Crystal & Symmetry & Functional & Result & experiment \\
\hline
Y5Se4S & I4/mmm & r²SCAN & CIELAB lightness L* 82; CIELAB a* (+ red, − green) -1; color parameter b* 40; C* (CIELAB color) 40 & - \\
rhombohedral Y2NS & R-3m & r²SCAN & spectral position of the reflectivity minimum 480 nm; minimum reflectance of the dip 7 % & - \\
monoclinic Ti4Mo2Si3C3 & C2/c & r²SCAN & imaginary part of the interband dielectric function at 0.5 eV 88; imaginary part of the interband dielectric function at 0.75 eV 43; imaginary part of the interband dielectric function at 1 eV 27; imaginary part of the interband dielectric function at 1.25 eV 21; imaginary part of the interband dielectric function at 1.5 eV 20; imaginary part of the interband dielectric function at 2 eV 17 & - \\
TaNi6Zn & P4/mmm & r²SCAN & Ta 5d electron count per atom (filled states) 4.1; mean energy of the filled tantalum 5d states measured from the Fermi level -3.54 eV; Ni 3d electron count per atom (filled states) 8.9; mean energy of the filled nickel 3d states measured from the Fermi level -2.00 eV; Zn 3d electron count per atom (filled states) 10; mean energy of the filled zinc 3d states measured from the Fermi level -7.23 eV & - \\
Rb4InNp3S8 & R-3m & r²SCAN+rVV10 & N(EF) including spin-orbit coupling 0.23 per eV per atom & - \\
spinel copper cobalt sulfide & - & r²SCAN & mean Bader effective charge QB of Cu 0.60 e; mean Bader effective charge QB of Co 0.79 e; mean Bader effective charge QB of S -0.55 e & - \\
monoclinic Au6GaSb2 & C2/m & r²SCAN & R(450 nm) 66 %; R(550 nm) 70 %; R(633 nm) 72 %; R(650 nm) 72 % & - \\
orthorhombic Sc3BC3 & Cmcm & r²SCAN & abs. cross section per particle volume (small sphere in water, 400–700 nm) 12 μm²/μm³; abs. cross section per particle volume (small sphere in water, 700–1350 nm) 4.6 μm²/μm³ & - \\
cubic ordered ZnTe0.75Se0.25 & P-43m & r²SCAN+rVV10 & Pugh's ratio B/G 2.12; longitudinal elastic wave velocity (vl) 4.00 km/s; shear-wave speed cs 2.15 km/s; average acoustic velocity 2.40 km/s; ΘD 239 K; minimum lattice thermal conductivity κ_min 0.52 W/(m·K) & - \\
K3AcNp2Se6 & C2/m & r²SCAN+rVV10 & effective electron mass at 16° to the ab-plane normal 0.48 m_0; electron m* (∥ b) 0.62 m_0; electron mass 16° off the a-axis 0.85 m_0 & - \\
27H-carborundum & P3m1 & HSE & computed lowest direct bandgap 4.08 eV; computed band gap including spin-orbit coupling 2.85 eV & SiC (3C, F-43m): smallest direct gap 6.0 eV (298 K); SiC (4H, P63mc): band gap 3.2 eV (indirect) \\
tetragonal La3Cu4P4F2 & I4/mmm & r²SCAN & mean atomic volume 16.7 Å³/atom & - \\
tetragonal Mo5As4 & I4/m & r²SCAN & mean ε2 over 800–2500 nm (interband only, no Drude term) 28 & - \\
K2SrCeO4 & P2/m & r²SCAN & average electron effective mass 34.00 m_0 & - \\
trigonal CsErTa6Cl18 & P-31c & r²SCAN+rVV10 & electron density-of-states effective mass 7.3 m_0; effective DOS Nc (T = 300 K) 5e+20 per cm³; energy separation between the two lowest conduction bands 0.00 eV; effective mass of holes 2.7 m_0; density of states effective mass of holes 5.1 m_0; NV (300 K) 2.9e+20 per cm³ & - \\
hexagonal Ba3In2Ga3 & P63/mmc & r²SCAN & abs. cross section per particle volume (small sphere in water, 400–700 nm) 14 μm²/μm³; abs. cross section per particle volume (small sphere in water, 700–1350 nm) 4.6 μm²/μm³ & - \\
tetragonal Zr2MnIr & P4/mmm & r²SCAN & ΔEf -0.48 eV per atom & - \\
orthorhombic ScZn2In & Amm2 & r²SCAN & real permittivity ε′ at 633 nm -3.4; imaginary part of the dielectric constant at a wavelength of 633 nm 22 & - \\
Pd4Pt3P2 & P-1 & r²SCAN & elastic constant C11 275 GPa; elastic constant C12 184 GPa; elastic constant C13 154 GPa; elastic constant C22 282 GPa; elastic constant C23 142 GPa; elastic constant C33 190 GPa & - \\
hexagonal LaAuIn & P-62m & r²SCAN & mean Bader effective charge QB of La 1.51 e; mean Bader effective charge QB of Au -1.46 e; mean Bader effective charge QB of In -0.05 e & - \\
tetragonal Sc4CoPd3 & P4/mmm & r²SCAN & ΔEf -0.77 eV per atom & - \\
tetragonal CoPd6Zn & P4/mmm & r²SCAN & mean Bader effective charge QB of Co 0.60 e; mean Bader effective charge QB of Pd -0.19 e; mean Bader effective charge QB of Zn 0.56 e & - \\
NaCa2ReN4 & Pmn21 & r²SCAN & Re 5d electron count per atom (filled states) 4.2; rhenium 5d band centre (filled states only, valence band top at zero) -3.83 eV; N 2p electron count per atom (filled states) 4.4; nitrogen 2p band centre (filled states only, valence band top at zero) -1.79 eV & - \\
triclinic Cu2InAlSe2S2 & P1 & GW (G0W0@r²SCAN) & QP renormalization factor Z_VBM 0.71; renormalisation factor Z at the conduction-band minimum 0.79 & - \\